Relaxed structures from a DFT study of Ga on P's site at the B core of the 30° Shockley partial in BP (F-43m)

They can include metastable forms and reference structures, such as a clean host or a free molecule. Learned potentials proposed many of the starting structures, and made any amorphous part.

The defect in the dipole's cell (B288GaP287), relaxed in r2SCAN:
576
Lattice="17.1489 -15.7539 0.7958 16.2748 15.7539 -0.6512 0 0 12.8304" pbc="T T T"
B 10.006 5.54 -0.208
P 10.007 7.525 -0.24
B 11.877 8.185 -0.151
B 22.994 8.188 -0.197
P 13.769 4.907 -0.101
P 19.334 4.909 -0.085
B 15.623 5.56 -0.082
B 21.172 5.571 -0.128
P 15.606 7.524 -0.092
P 21.155 7.525 -0.136
B 17.46 8.175 -0.089
P 17.466 10.139 -0.066
P 11.892 10.164 -0.133
B 13.77 10.805 -0.07
B 19.317 10.789 -0.085
P 17.543 2.288 -0.017
B 13.816 2.943 -0.049
B 19.377 2.949 -0.044
P 13.834 12.773 0.004
P 19.342 12.752 -0.033
B 15.7 13.429 0.023
P 10.333 -0.369 0.144
B 12.126 0.312 0.073
B 17.62 0.324 0.061
B 10.366 -2.345 0.241
B 21.469 -2.283 0.211
P 23.421 -5.552 0.359
B 8.578 -5.028 0.377
B 25.29 -4.875 0.443
P 8.579 -3.116 0.373
P 25.316 -2.866 0.393
P 6.719 -5.63 0.468
B 4.906 -2.35 0.574
B 27.228 -2.242 0.737
P 4.957 -0.355 0.706
B 3.176 0.331 0.789
P 32.97 -0.336 0.931
B 31.156 0.339 0.976
P 3.363 2.309 0.959
B 5.263 2.95 1.032
P 27.377 -0.275 1.089
P 5.305 4.921 1.102
B 27.603 3.029 1.23
P 27.62 4.969 1.258
B 7.187 5.549 1.256
B 9.07 8.209 1.325
P 9.144 2.238 1.431
P 25.772 2.398 1.409
P 10.962 4.896 1.427
B 23.935 5.608 1.371
P 23.923 7.548 1.379
B 11.002 2.925 1.491
B 22.143 2.963 1.499
P 16.558 4.906 1.531
P 22.107 4.925 1.46
B 12.824 5.56 1.484
B 18.404 5.56 1.519
P 12.813 7.531 1.468
P 18.385 7.52 1.51
B 14.677 8.18 1.509
B 20.23 8.173 1.48
P 14.688 10.147 1.534
P 20.23 10.127 1.499
B 16.551 10.799 1.55
P 7.673 -0.543 1.598
B 20.404 0.33 1.635
P 14.761 2.286 1.579
P 20.318 2.295 1.557
B 16.604 2.943 1.575
P 16.597 12.765 1.612
B 18.451 13.423 1.601
B 16.826 -12.77 1.748
P 13.024 -0.344 1.71
P 18.574 -0.331 1.666
P 24.083 -0.274 1.665
B 9.384 0.289 1.715
B 14.854 0.323 1.677
P 14.971 -13.431 1.756
P 16.868 -10.806 1.806
B 18.729 -10.154 1.824
P 18.745 -8.187 1.847
B 15.035 -7.53 1.842
P 15.02 -5.57 1.831
B 16.865 -4.915 1.819
P 11.287 -2.981 1.846
P 16.822 -2.952 1.771
B 13.111 -2.307 1.785
B 18.666 -2.294 1.767
B 13.187 -10.138 1.854
P 13.191 -8.184 1.871
B 20.608 -7.537 1.887
P 20.601 -5.566 1.869
B 11.319 -4.939 1.885
B 22.463 -4.906 1.928
P 22.434 -2.933 1.855
B 24.282 -2.23 1.922
P 24.353 -8.212 2.03
B 9.498 -7.564 1.967
P 9.49 -5.622 1.974
B 7.649 -2.439 1.965
B 25.769 0.539 1.984
P 26.233 -5.55 2.098
B 5.798 -4.983 2.095
P 5.81 -3.039 2.128
B 28.116 -4.921 2.256
P 28.158 -2.947 2.329
B 6.028 0.294 2.279
B 30.062 -2.312 2.404
P 2.268 -0.343 2.377
B 0.452 0.332 2.423
P 30.247 -0.332 2.564
B 28.468 0.34 2.64
P 6.213 2.258 2.628
P 28.515 2.335 2.778
B 8.131 2.866 2.941
P 8.132 4.869 2.905
B 26.699 5.619 2.882
B 24.841 3.117 2.975
P 24.841 5.017 2.97
B 10.005 5.547 2.994
P 10.003 7.539 2.965
B 23.001 8.181 3.01
P 11.96 2.272 3.14
P 23.057 2.336 3.107
P 13.767 4.906 3.107
P 19.339 4.908 3.12
B 15.622 5.559 3.126
B 21.177 5.57 3.076
P 15.606 7.524 3.116
P 21.157 7.525 3.069
B 11.875 8.19 3.057
B 17.461 8.176 3.118
P 17.469 10.14 3.141
P 11.888 10.168 3.081
B 13.764 10.808 3.141
B 19.322 10.792 3.122
B 23.091 0.357 3.213
P 17.548 2.288 3.188
B 13.811 2.94 3.16
B 19.383 2.947 3.161
P 13.809 12.776 3.209
P 19.359 12.756 3.173
B 15.682 13.43 3.23
P 17.728 -13.437 3.341
P 15.805 -0.333 3.285
P 21.304 -0.317 3.272
B 12.067 0.311 3.302
B 17.637 0.325 3.263
B 14.076 -12.759 3.387
B 19.6 -12.776 3.365
P 14.102 -10.799 3.438
P 19.65 -10.811 3.429
B 15.951 -10.147 3.42
P 15.961 -8.185 3.442
B 17.813 -7.532 3.446
P 17.801 -5.568 3.433
B 14.089 -4.919 3.434
P 14.048 -2.959 3.39
P 19.61 -2.95 3.395
B 15.881 -2.297 3.363
B 21.456 -2.28 3.415
P 10.232 -0.376 3.374
B 21.524 -10.167 3.489
P 10.427 -8.199 3.547
P 21.545 -8.191 3.508
B 12.266 -7.536 3.486
P 12.253 -5.583 3.477
B 19.653 -4.915 3.453
B 10.351 -2.331 3.453
B 23.416 -7.54 3.6
P 23.42 -5.55 3.568
B 8.553 -4.963 3.591
P 8.54 -3.002 3.589
P 25.31 -2.876 3.606
P 6.717 -5.625 3.677
B 25.295 -4.872 3.658
B 4.939 -2.352 3.78
B 27.235 -2.264 3.926
P 5.078 -0.374 3.887
B 25.799 0.533 3.873
B 3.248 0.321 3.968
P 27.477 -0.296 4.192
P 32.944 -0.336 4.159
B 31.124 0.335 4.209
P 3.376 2.302 4.158
B 5.271 2.941 4.229
P 5.309 4.917 4.304
B 27.615 3.031 4.408
P 25.793 2.392 4.474
P 27.625 4.969 4.456
B 7.189 5.548 4.462
B 9.067 8.212 4.537
P 9.117 2.228 4.646
P 10.956 4.892 4.633
B 23.933 5.611 4.604
P 23.923 7.55 4.603
B 10.989 2.917 4.698
B 22.133 2.978 4.713
P 16.56 4.905 4.737
P 22.101 4.932 4.675
B 12.82 5.556 4.691
B 18.405 5.559 4.725
P 12.81 7.53 4.676
P 18.385 7.518 4.716
B 14.675 8.179 4.715
B 20.229 8.17 4.687
P 14.687 10.147 4.741
P 20.228 10.124 4.708
P 24.177 -0.265 4.758
P 14.765 2.286 4.783
P 20.311 2.298 4.773
B 16.607 2.943 4.781
B 16.55 10.798 4.755
P 16.594 12.764 4.812
B 18.453 13.423 4.8
P 13.042 -0.343 4.899
P 18.562 -0.33 4.889
B 14.865 0.323 4.872
B 20.384 0.334 4.863
P 14.962 -13.433 4.97
B 16.821 -12.77 4.961
P 16.866 -10.806 5.016
B 18.727 -10.153 5.033
P 15.02 -5.57 5.039
B 16.863 -4.914 5.028
P 11.292 -2.981 5.046
P 16.815 -2.952 4.978
B 13.115 -2.307 4.988
B 18.653 -2.294 4.974
B 9.275 0.278 4.984
B 13.189 -10.136 5.058
P 13.191 -8.184 5.078
P 18.745 -8.185 5.055
B 15.035 -7.529 5.05
B 20.608 -7.534 5.096
P 20.603 -5.561 5.077
B 11.321 -4.94 5.087
B 22.467 -4.897 5.134
P 22.436 -2.92 5.06
B 24.3 -2.221 5.1
P 24.352 -8.212 5.238
B 9.498 -7.563 5.164
P 9.492 -5.623 5.162
P 26.226 -5.545 5.317
B 5.793 -4.988 5.308
B 7.623 -2.432 5.262
P 5.798 -3.047 5.354
B 28.106 -4.916 5.473
P 28.139 -2.939 5.55
B 30.037 -2.308 5.618
P 2.296 -0.345 5.561
B 0.478 0.331 5.612
B 5.913 0.311 5.552
P 7.613 -0.539 5.665
P 30.157 -0.323 5.799
P 6.188 2.27 5.85
B 28.313 0.36 5.879
P 28.468 2.339 5.99
P 8.127 4.87 6.114
B 26.704 5.609 6.087
B 8.12 2.874 6.153
B 24.9 2.965 6.173
P 24.873 4.937 6.173
B 10.004 5.542 6.199
P 10.004 7.529 6.169
B 22.994 8.189 6.218
P 11.969 2.275 6.343
P 23.075 2.328 6.3
P 13.769 4.907 6.313
P 19.334 4.909 6.329
B 15.623 5.56 6.333
B 21.171 5.572 6.287
P 15.606 7.524 6.323
P 21.155 7.525 6.279
B 11.873 8.187 6.264
B 17.46 8.175 6.326
P 17.465 10.138 6.349
P 11.884 10.166 6.291
B 13.762 10.806 6.346
B 19.316 10.789 6.33
B 23.211 0.386 6.383
P 17.543 2.288 6.398
B 13.817 2.942 6.365
B 19.376 2.949 6.371
P 13.81 12.773 6.41
P 19.341 12.751 6.382
B 15.688 13.43 6.432
P 17.736 -13.438 6.543
P 15.79 -0.334 6.497
P 21.369 -0.315 6.457
B 12.126 0.312 6.488
B 17.619 0.325 6.476
B 14.052 -12.767 6.597
B 19.607 -12.779 6.567
P 14.094 -10.803 6.646
P 19.653 -10.813 6.633
B 15.946 -10.15 6.628
P 15.959 -8.186 6.649
P 17.802 -5.568 6.64
B 14.086 -4.919 6.643
P 14.044 -2.958 6.6
P 19.603 -2.945 6.592
B 15.878 -2.297 6.573
B 21.441 -2.282 6.61
P 10.334 -0.369 6.559
B 21.526 -10.171 6.694
P 21.545 -8.193 6.714
B 12.264 -7.537 6.694
B 17.812 -7.533 6.654
P 12.248 -5.582 6.686
B 19.655 -4.912 6.659
B 10.367 -2.345 6.656
P 10.422 -8.197 6.754
B 23.415 -7.54 6.808
P 23.417 -5.548 6.777
B 8.578 -5.027 6.793
P 8.58 -3.116 6.789
P 25.274 -2.849 6.829
P 6.719 -5.63 6.883
B 25.283 -4.86 6.879
B 4.905 -2.35 6.989
P 4.957 -0.355 7.121
B 27.197 -2.251 7.159
B 3.175 0.33 7.204
P 32.965 -0.337 7.344
B 31.15 0.336 7.389
P 3.362 2.308 7.374
B 5.262 2.949 7.447
P 27.366 -0.282 7.512
P 5.303 4.918 7.517
B 27.599 3.029 7.642
P 27.619 4.969 7.671
B 7.185 5.547 7.67
B 9.07 8.198 7.734
P 9.143 2.238 7.845
P 25.768 2.396 7.822
P 10.961 4.898 7.839
B 23.934 5.609 7.787
P 23.923 7.548 7.794
B 11.002 2.927 7.904
B 22.14 2.97 7.913
P 16.559 4.905 7.946
P 22.105 4.928 7.878
B 12.823 5.56 7.898
B 18.404 5.56 7.934
P 12.811 7.531 7.883
P 18.385 7.52 7.925
B 14.675 8.181 7.923
B 20.231 8.172 7.896
P 14.686 10.149 7.949
P 20.23 10.127 7.914
P 7.673 -0.543 8.013
P 24.058 -0.254 8.043
B 20.402 0.335 8.048
P 14.762 2.286 7.994
P 20.316 2.298 7.974
B 16.605 2.943 7.991
B 16.549 10.799 7.963
P 16.589 12.765 8.022
B 18.447 13.423 8.013
P 13.025 -0.344 8.125
P 18.573 -0.329 8.082
B 9.383 0.29 8.13
B 14.855 0.323 8.093
P 14.968 -13.432 8.17
B 16.824 -12.772 8.162
P 16.867 -10.807 8.221
B 18.728 -10.156 8.238
P 15.021 -5.57 8.246
B 16.865 -4.914 8.235
P 16.822 -2.951 8.188
P 22.409 -2.918 8.241
B 13.112 -2.307 8.201
B 18.663 -2.293 8.181
B 13.186 -10.138 8.268
P 13.191 -8.184 8.286
P 18.744 -8.187 8.261
B 15.035 -7.529 8.257
B 20.606 -7.537 8.303
P 20.605 -5.564 8.285
B 11.319 -4.939 8.3
B 22.466 -4.898 8.345
P 11.288 -2.98 8.262
B 24.188 -2.167 8.271
P 24.35 -8.217 8.445
B 9.498 -7.563 8.382
P 9.49 -5.622 8.389
B 7.649 -2.439 8.38
B 25.758 0.534 8.396
P 26.219 -5.566 8.529
B 5.798 -4.983 8.511
P 5.81 -3.039 8.543
B 28.101 -4.922 8.685
B 6.027 0.293 8.694
P 28.135 -2.945 8.764
B 30.058 -2.308 8.821
P 2.266 -0.344 8.791
B 0.45 0.33 8.836
P 30.245 -0.331 8.98
P 6.213 2.257 9.043
B 28.469 0.355 9.052
P 28.517 2.342 9.189
P 8.131 4.868 9.32
B 26.7 5.619 9.296
B 8.13 2.865 9.357
B 24.841 3.116 9.389
P 24.841 5.016 9.385
B 10.005 5.545 9.409
P 10.004 7.534 9.38
B 23.001 8.18 9.426
P 23.057 2.338 9.522
P 13.767 4.906 9.522
P 19.339 4.908 9.537
B 15.622 5.559 9.541
B 21.178 5.569 9.494
P 15.606 7.524 9.53
P 21.158 7.524 9.487
B 11.875 8.187 9.473
B 17.461 8.176 9.533
P 11.889 10.166 9.497
B 19.322 10.792 9.536
B 23.088 0.359 9.618
P 11.96 2.274 9.556
P 17.549 2.288 9.605
B 13.811 2.94 9.575
B 19.383 2.947 9.578
P 17.469 10.14 9.555
B 13.764 10.807 9.555
P 13.809 12.776 9.626
P 19.357 12.756 9.586
B 15.683 13.431 9.644
P 15.806 -0.333 9.702
P 21.303 -0.314 9.686
B 12.067 0.312 9.717
B 17.638 0.325 9.68
P 17.725 -13.44 9.755
B 14.077 -12.757 9.8
B 19.597 -12.78 9.78
P 19.647 -10.816 9.843
B 15.952 -10.146 9.835
P 17.802 -5.567 9.848
B 14.09 -4.919 9.85
P 14.05 -2.959 9.807
P 19.613 -2.949 9.811
B 15.883 -2.297 9.78
B 21.457 -2.274 9.819
P 10.232 -0.375 9.789
P 14.104 -10.798 9.852
B 21.517 -10.176 9.903
P 15.962 -8.184 9.857
P 21.538 -8.205 9.922
B 12.266 -7.535 9.901
B 17.814 -7.531 9.861
P 12.253 -5.583 9.892
B 19.656 -4.914 9.867
Ga 25.39 -2.89 9.876
B 10.351 -2.331 9.868
P 10.427 -8.199 9.962
B 23.397 -7.557 10.014
P 23.429 -5.578 9.98
B 8.553 -4.963 10.006
P 8.54 -3.002 10.004
P 6.717 -5.625 10.092
B 25.274 -4.97 10.102
B 4.938 -2.352 10.194
P 5.077 -0.374 10.302
B 25.823 0.536 10.276
B 27.333 -2.199 10.421
B 3.247 0.321 10.382
P 27.51 -0.274 10.623
P 32.945 -0.336 10.574
B 31.126 0.337 10.624
P 3.375 2.301 10.573
B 5.27 2.94 10.644
P 5.308 4.914 10.719
B 27.62 3.035 10.822
P 25.798 2.394 10.887
P 27.626 4.972 10.871
B 7.188 5.545 10.878
P 10.956 4.892 11.05
B 23.934 5.609 11.02
P 23.923 7.549 11.018
B 9.076 8.196 10.964
P 24.206 -0.268 11.138
P 9.117 2.229 11.062
B 10.989 2.918 11.114
B 22.138 2.968 11.132
P 22.104 4.927 11.095
B 12.821 5.556 11.106
B 18.404 5.56 11.141
P 12.811 7.528 11.09
P 18.384 7.519 11.132
B 14.676 8.178 11.13
B 20.229 8.171 11.103
P 20.227 10.124 11.123
P 14.765 2.286 11.199
P 20.313 2.297 11.191
B 16.606 2.943 11.196
P 16.559 4.906 11.152
P 14.69 10.146 11.155
B 16.552 10.798 11.17
P 16.596 12.764 11.227
B 18.454 13.423 11.215
P 13.042 -0.343 11.314
P 18.564 -0.33 11.307
B 14.865 0.323 11.287
B 20.388 0.332 11.279
P 14.962 -13.431 11.385
B 16.821 -12.77 11.376
P 16.866 -10.806 11.431
B 18.727 -10.153 11.448
B 16.865 -4.914 11.443
P 16.82 -2.952 11.397
B 13.115 -2.307 11.403
B 18.662 -2.294 11.392
B 9.274 0.278 11.399
B 13.191 -10.135 11.473
P 13.193 -8.183 11.493
P 18.745 -8.185 11.47
B 15.036 -7.528 11.465
B 20.609 -7.536 11.51
P 15.02 -5.57 11.455
P 20.607 -5.562 11.49
B 11.321 -4.94 11.502
B 22.477 -4.91 11.547
P 11.292 -2.981 11.462
P 22.46 -2.929 11.452
B 9.498 -7.564 11.579
P 9.492 -5.624 11.577
P 24.353 -8.218 11.652
P 26.226 -5.574 11.715
B 5.793 -4.988 11.723
B 7.623 -2.432 11.677
B 24.244 -2.137 11.687
P 5.797 -3.047 11.769
B 28.107 -4.916 11.883
P 28.184 -2.933 11.97
P 2.296 -0.344 11.976
B 0.479 0.331 12.027
B 5.912 0.311 11.968
B 30.067 -2.309 12.056
P 7.613 -0.539 12.08
P 30.168 -0.321 12.22
B 28.331 0.384 12.296
P 6.188 2.27 12.266
P 28.477 2.351 12.408
P 8.128 4.87 12.531
B 26.705 5.608 12.503
B 8.12 2.873 12.569
B 24.906 2.962 12.588
P 24.874 4.935 12.588
P 23.088 2.313 12.718
B 23.224 0.348 12.817
P 11.969 2.275 12.759
P 15.79 -0.334 12.912
P 21.378 -0.323 12.871
P 17.736 -13.438 12.959
B 14.058 -12.76 13.013
B 19.607 -12.779 12.982
P 19.653 -10.813 13.048
B 15.948 -10.148 13.044
P 14.044 -2.959 13.015
P 19.617 -2.951 13.013
B 15.878 -2.297 12.988
P 14.097 -10.8 13.062
B 21.526 -10.171 13.109
P 15.961 -8.185 13.065
P 21.546 -8.193 13.129
B 12.264 -7.538 13.109
B 17.814 -7.532 13.069
P 12.248 -5.583 13.101
P 17.802 -5.568 13.055
B 14.086 -4.919 13.058
B 19.657 -4.916 13.074
P 10.422 -8.198 13.169
B 23.417 -7.544 13.222
